r2SCAN+rVV10 predicts that the reaction O-H* + ZnEt2 → O-ZnEt* + C2H6 (first ligand exchange) on hydroxylated hexagonal-phase La₂O₃ (0001) (OH coverage = 10.0 nm⁻²) (1.20 nm² cell) has a d(H–C) at the TS (bond formed) of 1.54 Å, a d(Zn–O) at the TS (bond formed) of 1.98 Å, a transition-state interatomic distance of the O–H bond broken in the reaction of 1.16 Å, a transition-state interatomic distance of the Zn–C bond broken in the reaction of 2.52 Å and a lower bound on the imaginary frequency of the transition state of 857 1/cm.